| compound | system | method | remark | result |
|---|---|---|---|---|
| RuO4 adsorbed on β-Si3N4(0001) with 6.0 OH and 6.0 NH per nm² | coverage 0.67 per nm², intact | r2SCAN+rVV10 | the surface is metastable, as it has a lower form | minimum H-bond length, surface N-H···O (H···acceptor distance) 2.29 Å; largest change in Ru-O bond length on adsorption 0.011 Å |
| neutral Cr atom interacting with a neutral Br atom in vacuum | unrestricted formalism, lowest electronic state obtained | scalar-relativistic r2SCAN | - | ⟨S^2⟩ at 0.6 Å separation 0.76; ⟨S^2⟩ at 0.7 Å separation 3.76; ⟨S^2⟩ at 0.8 Å separation 3.76; ⟨S^2⟩ at 0.9 Å separation 3.76; ⟨S^2⟩ at 1 Å separation 3.77; ⟨S^2⟩ at 1.1 Å separation 8.76 |
| MoO2Cl adsorbed on Mo/N-terminated β-Mo2N(001) | - | rev-vdW-DF2 | this method missed its lab check on binding energies | ΔG_ads (harmonic approximation, 200 °C, 10 Pa) -3.89 eV; ΔG_ads (harmonic approximation, 300 °C, 10 Pa) -3.58 eV; ΔG_ads (harmonic approximation, 400 °C, 10 Pa) -3.28 eV |
| the gas-phase reaction Li(MeCp) → Li + MeCp | - | a collision-limit estimate on CCSD(T)//PBE0-D3(BJ) | not checked against measurements | common logarithm of an upper bound on the high-pressure-limit rate constant in s⁻¹ at 200 °C -20.7; common logarithm of an upper bound on the high-pressure-limit rate constant in s⁻¹ at 300 °C -14.1; common logarithm of an upper bound on the high-pressure-limit rate constant in s⁻¹ at 400 °C -9.4 |
| Si(111), with one H on each top Si atom | reaction Si-H* + AlCl3 → Si-AlCl2* + HCl (ligand exchange on a hydrogen-ended surface), 1.15 nm² cell | HSE06-D3(BJ)//r2SCAN+rVV10 with a ωB97M-V cluster correction | not checked against measurements | E(TS) − E(adsorbed reactants) 1.80 eV; ΔE‡ relative to separated reactants 1.08 eV; Ea,rev (from adsorbed products) 0.65 eV; overall energy barrier including desorption (largest rise from any state to a subsequent one) 1.80 eV |
| the gas-phase dissociative ionization e⁻ + NiPr2 → CH3CHNCH(CH3)2⁺ + CH3 + 2 e⁻ | parent molecule: diisopropylaminyl radical | CCSD(T)//ωB97X-D3(BJ) | not checked against measurements | 0 K thermochemical threshold energy 9.32 eV |
| Sc/Nb co-doped tetragonal HfO₂ (P42/nmc) with 12.5% Sc and 12.5% Nb on the cation sites | no applied stress, one SQS realization with cell contents Hf₂₄Sc₄Nb₄O₆₄ | r2SCAN meta-GGA | the same calculation in r2SCAN+rVV10 missed its lab check; the tetragonal cell is distorted, and is tetragonal only on average | orientationally averaged static dielectric constant, clamped cell 50.8; lowest eigenvalue of the clamped static dielectric tensor 18.6; intermediate principal component of the static permittivity tensor (clamped) 46.8; ε_max^S (static, largest principal value) 87.1 |
| amorphous In₂O₃ | In atom (bonded to 5 O at 2.05 to 2.30 Å), quenched structure 3, no defects | LAK on r2SCAN geometries | such values missed their lab check, which had only other elements; a learned potential made the glass | ¹¹⁵In quadrupolar coupling constant C_Q -252 MHz |
| Ru(0001) with a quarter monolayer of atomic oxygen adsorbed at hcp hollows in a (2×2) arrangement | N atom (bonded to 2 C and Si) of intact adsorbed trimethyl(pyrrolidino)silane, adsorption density 0.99 nm⁻² | r2SCAN ΔSCF on r2SCAN+rVV10 geometries | not checked against measurements | core-level N 1s binding-energy shift (relative to N bonded to 2 C and Si in gaseous SiMe3(NC4H8), after adding the adsorbate-free surface's work function) -0.08 eV; initial-state part of the N 1s shift (relative to N bonded to 2 C and Si in gaseous SiMe3(NC4H8), after adding the adsorbate-free surface's work function) 2.05 eV; final-state (screening) part of the N 1s shift (relative to N bonded to 2 C and Si in gaseous SiMe3(NC4H8), after adding the adsorbate-free surface's work function) -2.13 eV |
| SrTiO₃ in the perovskite structure with 1 Al and 1 F substituting for Ti and O, respectively, per 8 f.u. | most favorable arrangement found, cell and ions relaxed, space group P1, referred to pseudo-cubic axes a ≤ b ≤ c | PBEsol on r2SCAN+rVV10 geometries | not checked against measurements; its symmetry isn't settled | mean Born dynamical charge of aluminum in the a direction 4.14 e; bb component of the Born effective charge tensor averaged over Al sites 4.14 e; average dynamical effective charge of aluminum in the c direction 3.41 e; mean Born dynamical charge of oxygen in the a direction -3.10 e; bb component of the Born effective charge tensor averaged over O sites -3.10 e; average dynamical effective charge of oxygen in the c direction -2.97 e |
| gas-phase reaction between SiH₂I₂ and atomic Cl yielding SiHI₂ and HCl by abstraction | - | transition-state theory with Eckart tunneling on ωB97M-V//ωB97X-D3(BJ) | a lower saddle may exist; overstated, as the saddle lies below the reactants | base-10 logarithm of the high-pressure-limit probability of reaction per collision at 100 °C -1.7; base-10 logarithm of the high-pressure-limit probability of reaction per collision at 200 °C -1.8; base-10 logarithm of the high-pressure-limit probability of reaction per collision at 300 °C -1.9; base-10 logarithm of the high-pressure-limit probability of reaction per collision at 400 °C -1.9 |
| Ta segregant at the Σ3 (112)[11̄0] STGB in bcc Mo | A = 0.73 nm² per solute | RPBE | only its sign in r2SCAN was checked against measurements | ΔW_sep per solute atom (Rice-Wang), solute at the most stable site of either fracture surface, negative for embrittlement -0.01 eV |
| aqueous [Fe(C2H6O2)(H2O)4]³⁺ | octahedral, sextet, ligand bound by 2 alcohol OH, protonated at coordinated alcohol O ×2; ligand, in any protonation state: ethylene glycol | ωB97M-V/SMD//B3LYP-D4 with no outer waters | - | HOMO energy -12.019 eV; E(LUMO) (may correspond to a diffuse state) -2.705 eV; solvation free energy (continuum model) -1882.7 kJ/mol; molecular dipole moment referenced to the center of mass 5.00 D |
| reactant complex (RC) for the ligand-exchange reaction CuI + SiH₂Cl₂ → CuCl + SiH₂ClI in the gas phase | in the singlet electronic state | ωB97M-V//ωB97X-D3(BJ) | not checked against measurements | relative enthalpy at 298 K (vs. separated reactants) -71.8 kJ/mol |
| interstitial atom of O sitting inside the free-standing BiOCl monolayer | - | r2SCAN+rVV10 + SOC | the same atoms are lower as another defect; one charge is never the lowest in HSE06 (negative U); such values missed their lab check | (+2/+1) charge transition level above the VBM 0.12 eV; (+2/+1) charge transition level below the CBM 2.73 eV; defect level ε(+2/+1) with respect to the vacuum level -7.62 eV; (+1/0) charge transition level above the VBM 0.34 eV; donor ionization energy (+1/0) 2.51 eV; defect level ε(+1/0) with respect to the vacuum level -7.40 eV |
| CoCl₂ adsorbed on the Co(0001) surface | - | rev-vdW-DF2 | - | vibrational zero-point energy change accompanying adsorption 0.03 eV; Bader net charge Q_ads -0.53 e; change in work function due to adsorption of one adsorbate per 0.85 nm² 0.02 eV; wavenumber of the stiffest harmonic adsorbate mode 356 cm-1 |
| gaseous ZnMe(CH2SiMe3) | - | PBE0-D3(BJ) | - | dipole moment μ 0.34 D; HOMO level -6.99 eV; calculated frontier orbital energy gap 6.59 eV; zero point energy 452.0 kJ/mol; entropy at 298 K and standard pressure 472 J/(mol K); harmonic frequency of the mode with the highest IR intensity 870 cm-1 |
| CsCl-structure RuAl(100) (Al-terminated) with one O_ads per cell | in-plane cell area 142 Å² | LAK + Boltzmann transport | the same calculation in r2SCAN missed its lab check on pure metals; a wider cell would probably scatter more | surface diffuseness 1 − p (0 = fully specular) 0.174; (ρ_film − ρ0)·t/2 for a thick film with two identical surfaces 1.43 μΩ cm nm; σd (diffuse scattering, per defect) 22.8 Å²; defect contribution to resistivity times film thickness, relative to the clean surface and normalized to 1 defect/nm² 1.87 μΩ cm nm |
| amorphous gallium-zinc oxide (2:1 Ga:Zn) | O atom (bonded to 3 Ga; 3.43 Å from the defect) at interstitial H (charge -1; as a hydroxyl; nearest metals Ga at 2.5 Å, Ga at 2.5 Å, Zn at 2.6 Å, Zn at 2.7 Å and Ga at 3.1 Å) | r2SCAN meta-GGA | such values missed their lab check; a learned potential made the glass; metals trap two of the electrons, and in HSE06 such forms are almost never as stable as charge +1; includes a lasting rearrangement of the glass | C_Q (e²qQ/h) of ¹⁷O 5.05 MHz; asymmetry parameter of the nuclear quadrupole interaction 0.26 |
| bare alpha-Al₂O₃ (0001) | surface Al atom (bonded to 3 O, and to P of the adsorbate; 0.3 Å above the adsorbate-free surface's top heavy atom) beside intact adsorbed PH3, adsorption density 0.73 nm⁻² | r2SCAN on r2SCAN+rVV10 geometries | - | ground-state q_Bader(Al) 2.44 e; final-state partial charge on Al from Bader analysis, including the charge of the core hole 2.82 e |
| freestanding HfO₂ membrane with (001) faces and 8 cation layers, derived from the tetragonal P42/nmc polymorph | Miller indices referred to a 3.6 × 3.6 × 5.2 Å cell, clean surface | r2SCAN+rVV10 | not checked against measurements | average surface M–O_2c bond length 2.01 Å; average Bader charge of 2-fold coordinated surface O -1.26 e; average surface M–O_3c bond length 2.12 Å; average Bader charge of 3-fold coordinated surface O -1.32 e |
| wz-Zn₀.₆₇Mg₀.₃₃O with Sn and compensating vacancies on 2.08% and 2.08% of the cation lattice sites, respectively | no applied stress, one SQS realization with cell contents Zn₃₀Mg₁₆SnO₄₈ | r2SCAN meta-GGA | not checked against measurements; linear only in small strains; functionals disagree widely | piezoelectric coupling coefficient kt^2 24.4 % |
| (110) face of tantalum with one iodine atom incorporated substitutionally in its first atomic layer | off-site relaxation of I | BEEF-vdW on rescaled rev-vdW-DF2 geometries | the same calculation in rev-vdW-DF2 missed its lab check on pure metals | substitution energy ΔE_sub (I source: HI gas minus 0.5 H₂, Ta sink: solid Ta) -1.50 eV; segregation energy ΔE_seg referenced to a like site 4.6 Å beneath the surface (negative values favour this site) -3.58 eV |
| neutral C atom interacting with a neutral K atom in vacuum | pair energy minus the sum of the isolated-atom energies, lowest state found | scalar-relativistic CCSD(T) | not checked against measurements | E_int at R = 0.35 Å 791.7 eV; E_int at R = 0.4 Å 570.7 eV; E_int at R = 0.45 Å 426.9 eV; E_int at R = 0.5 Å 329.4 eV; E_int at R = 0.6 Å 204.5 eV; E_int at R = 0.7 Å 123.9 eV |